Simulation summary

HSE06 run on Y5SnTe4 in I4/m, No. 87, neutral Sn self-interstitial (Sn_i), calculated in a cell of 30 atoms finished: density of states within about 0.4 eV of the Fermi level = 0.333 states/eV per atom
r2SCAN run on W5Mo3 in P4/mmm, neutral W vacancy (site 1 of 3), 32-atom cell finished: mean outward shift of the defect site's first shell of neighbours = -0.015 Å, largest shift of a host atom = 0.039 Å